Calculated properties

When La₂NiGa₁₀ (I4/mmm) is calculated with DFT (r2SCAN), the unscreened Drude plasma energy is 3.45 eV, the smallest principal Drude plasma energy ħω_p is 2.05 eV, the position of the lowest plasmon resonance is 14.32 eV, the plasmonic FOM (−Re ε/Im ε) at 633 nm is 0.08, the fraction of incident sunlight absorbed by an opaque specimen is 37 % and the T_vis of a 10 nm film is 15 %.
When Ba2ScO4 (I4/mmm) is calculated with DFT (r2SCAN), the unscreened Drude plasma energy is 1.43 eV, the smallest principal Drude plasma energy ħω_p is 1.22 eV, the position of the lowest plasmon resonance is 2.12 eV, the energy width of the transparent range above the plasmon is 3.36 eV, the fraction of incident sunlight absorbed by an opaque specimen is 79 % and the T_vis of a 10 nm film is 97 %.
We ran DFT (r2SCAN) on AuSb₂As (Cm) and found that its unscreened Drude plasma energy is 7.23 eV, its smallest principal Drude plasma energy ħω_p is 6.09 eV, its position of the lowest plasmon resonance is 15.96 eV, its plasmonic FOM (−Re ε/Im ε) at 633 nm is 0.45, its fraction of incident sunlight absorbed by an opaque specimen is 25 % and its T_vis of a 10 nm film is 12 %.
When Cr₄InGeC₂ (P6̄m2) is calculated with DFT (r2SCAN), the unscreened Drude plasma energy is 3.24 eV, the smallest principal Drude plasma energy ħω_p is 1.57 eV, the position of the lowest plasmon resonance is 13.25 eV, the fraction of incident sunlight absorbed by an opaque specimen is 47 %, the T_vis of a 10 nm film is 21 % and the spectral width of the indefinite-permittivity range is 0.00 eV.
We ran DFT (r2SCAN) on Sc₇Ir₂Te₂ (Imm2) and found that its unscreened Drude plasma energy is 1.40 eV, its smallest principal Drude plasma energy ħω_p is 0.58 eV, its position of the lowest plasmon resonance is 14.89 eV, its fraction of incident sunlight absorbed by an opaque specimen is 52 %, its T_vis of a 10 nm film is 39 % and its spectral width of the indefinite-permittivity range is 0.00 eV.
We ran DFT (r2SCAN) on Y₂CoNiC (P4/mmm) and found that its unscreened Drude plasma energy is 3.45 eV, its smallest principal Drude plasma energy ħω_p is 3.39 eV, its position of the lowest plasmon resonance is 14.33 eV, its fraction of incident sunlight absorbed by an opaque specimen is 47 %, its T_vis of a 10 nm film is 30 % and its spectral width of the indefinite-permittivity range is 0.00 eV.
We ran DFT (r2SCAN) on Sr₂Au₆AlSi (R3̄m) and found that its unscreened Drude plasma energy is 4.58 eV, its smallest principal Drude plasma energy ħω_p is 3.50 eV, its position of the lowest plasmon resonance is 9.93 eV, its plasmonic FOM (−Re ε/Im ε) at 633 nm is 0.68, its fraction of incident sunlight absorbed by an opaque specimen is 35 % and its T_vis of a 10 nm film is 35 %.
When ordered ScSb₀.₅P₀.₅ (P6₃/mmc) is calculated with DFT (r2SCAN), the unscreened Drude plasma energy is 2.85 eV, the smallest principal Drude plasma energy ħω_p is 2.11 eV, the position of the lowest plasmon resonance is 16.60 eV, the fraction of incident sunlight absorbed by an opaque specimen is 57 %, the T_vis of a 10 nm film is 31 % and the spectral width of the indefinite-permittivity range is 0.00 eV.
We ran DFT (r2SCAN) on MoNi₃P₂ (Pmc2₁) and found that its unscreened Drude plasma energy is 2.07 eV, its smallest principal Drude plasma energy ħω_p is 1.27 eV, its position of the lowest plasmon resonance is 22.46 eV, its fraction of incident sunlight absorbed by an opaque specimen is 46 %, its T_vis of a 10 nm film is 23 % and its spectral width of the indefinite-permittivity range is 0.00 eV.
We ran DFT (r2SCAN) on PdGaGe (F4̄3m) and found that its unscreened Drude plasma energy is 7.35 eV, its position of the lowest plasmon resonance is 14.62 eV, its fraction of incident sunlight absorbed by an opaque specimen is 33 %, its T_vis of a 10 nm film is 18 % and its average interband ε₂ between 800 and 2500 nm is 15.
We ran DFT (r2SCAN) on BaMg3In9 (C2/m) and found that its unscreened Drude plasma energy is 5.68 eV, its smallest principal Drude plasma energy ħω_p is 5.25 eV, its position of the lowest plasmon resonance is 10.85 eV, its plasmonic FOM (−Re ε/Im ε) at 633 nm is 0.94, its fraction of incident sunlight absorbed by an opaque specimen is 20 % and its T_vis of a 10 nm film is 14 %.
When Ti₄RhC₂S (P6̄m2) is calculated with DFT (r2SCAN), the unscreened Drude plasma energy is 3.15 eV, the smallest principal Drude plasma energy ħω_p is 1.92 eV, the position of the lowest plasmon resonance is 10.17 eV, the fraction of incident sunlight absorbed by an opaque specimen is 45 %, the T_vis of a 10 nm film is 24 % and the spectral width of the indefinite-permittivity range is 0.00 eV.